tetragonal CoHf2 in I4/mcm, #140 by DFT-HSE06 => density of states within about 0.2 eV of the Fermi level 0.718 states/eV per atom